Simulation summary

InHAt2 (space group P63/mmc) was studied in MGGAC, where its electronic density of states near the Fermi level (within about 0.2 eV) equals 0.638 states/eV per atom.